First-principles data

Si dangling bond with two Ge back bonds and one O back bond near the interface between a HfO<sub>2</sub>/SiO<sub>2</sub> stack and Si<sub>0.75</sub>Ge<sub>0.25</sub>(001) strained to the Si lattice constant, 0.4 Å into the Si0.75Ge0.25 from interface 4, the lower (001) face of Si0.75Ge0.25 against SiO2, total charge 0, reaction: Si-H + H2S → Si-SH + H2 by r2SCAN+rVV10 (remark: one path at one site in one model; the products have a lower arrangement; not checked against measurements) -> energy of the reaction end point, taking the isolated charge-neutral passivated site plus H<sub>2</sub>S(g) as zero -0.36 eV